DFT results

At the r2SCAN level, La2Ga2AlN5 in Pnma (no spin) shows a density of 5.96 g/cm³ and a cohesive energy of 5.23 eV/atom.

According to r2SCAN+rVV10, NiP in I4/mmm (no spin) has a density of 4.93 g/cm³, a cohesive energy of 4.60 eV/atom and a states at Fermi level of 0.693 per eV per atom.

According to r2SCAN, LiInSnP2S in Pca21 has a density of 3.82 g/cm³, an energy above competing phases of 42 meV/atom and a cohesive energy of 3.39 eV/atom.

At the r2SCAN level, Cs2SnI4Cl2 in I4/mmm shows a density of 4.21 g/cm³, an energy above competing phases of 22 meV/atom and a cohesive energy of 2.66 eV/atom.

According to r2SCAN, SnAs4 in I41/a has a density of 5.57 g/cm³, an energy above competing phases of 263 meV/atom, a cohesive energy of 2.70 eV/atom and a states at Fermi level of 0.28 per eV per atom.

At the r2SCAN level, Fe3CoRuAl5 in Pm shows a density of 6.07 g/cm³, a cohesive energy of 4.67 eV/atom and a states at Fermi level of 0.395 per eV per atom.

At the r2SCAN level, Li2MgCdHfO5 in C2 shows a density of 6.40 g/cm³, an energy above competing phases of 68 meV/atom and a cohesive energy of 5.23 eV/atom.

At the r2SCAN level, YMo2N5 in P21/c shows a density of 4.76 g/cm³ and a cohesive energy of 5.61 eV/atom.

At the r2SCAN+rVV10 level, Cu3AsP in Cmcm shows a density of 6.31 g/cm³, an energy above competing phases of 60 meV/atom, a cohesive energy of 3.81 eV/atom and a states at Fermi level of 0.42 per eV per atom.

According to r2SCAN+rVV10, Bi2Ge2S5 in P-1 has a density of 5.48 g/cm³, an energy above competing phases of 45 meV/atom and a cohesive energy of 3.52 eV/atom.

According to r2SCAN, Dy2MoO5 in C2/m has a density of 7.89 g/cm³ and an energy above competing phases of 21 meV/atom.

At the r2SCAN+U level, InGaV2O6 in C2/m shows a density of 5.47 g/cm³ and an energy above competing phases of 77 meV/atom.

At the r2SCAN level, Zr2VAl3 in P63/mmc shows a density of 4.86 g/cm³, an energy above competing phases of 9 meV/atom, a cohesive energy of 5.00 eV/atom and a states at Fermi level of 0.20 per eV per atom.

At the r2SCAN level, LaGaWO6 in P21/m shows a density of 7.07 g/cm³, an energy above competing phases of 49 meV/atom and a cohesive energy of 6.25 eV/atom.

According to r2SCAN, GeRuO3 in Cmc21 has a density of 7.29 g/cm³, an energy above competing phases of 74 meV/atom and a cohesive energy of 5.11 eV/atom.

At the r2SCAN level, Hf3TiN5 in P63/mmc shows a density of 10.16 g/cm³, an energy above competing phases of 106 meV/atom, a cohesive energy of 7.09 eV/atom and a states at Fermi level of 0.20 per eV per atom.

At the r2SCAN level, Sr2BeSi2O7 in P-421m shows a density of 3.90 g/cm³, an energy above competing phases of 2 meV/atom and a cohesive energy of 6.27 eV/atom.

According to r2SCAN, Ti2VN3 in Immm has a density of 5.59 g/cm³, an energy above competing phases of 22 meV/atom, a cohesive energy of 6.46 eV/atom and a states at Fermi level of 0.48 per eV per atom.

At the r2SCAN level, SrLaIn4 in P-6m2 shows a density of 6.34 g/cm³, an energy above competing phases of 35 meV/atom, a cohesive energy of 3.16 eV/atom and a states at Fermi level of 0.51 per eV per atom.

According to r2SCAN, Sr3ZrO5 in P-6m2 has a density of 4.89 g/cm³, an energy above competing phases of 262 meV/atom and a cohesive energy of 5.86 eV/atom.

According to r2SCAN, Hf2Mn3Al in R-3m has a density of 9.32 g/cm³, an energy above competing phases of 14 meV/atom, a cohesive energy of 4.61 eV/atom and a states at Fermi level of 0.78 per eV per atom.

According to r2SCAN+rVV10, InGa3S6 in P1 has a density of 3.81 g/cm³, an energy above competing phases of 19 meV/atom and a cohesive energy of 3.81 eV/atom.

According to r2SCAN, Sc4BN5 in P21 has a density of 4.01 g/cm³, an energy above competing phases of 40 meV/atom and a cohesive energy of 6.60 eV/atom.

According to r2SCAN+rVV10, PtSnO4(CO2) in P63mc has a density of 5.83 g/cm³, an energy above competing phases of 152 meV/atom and a cohesive energy of 5.01 eV/atom.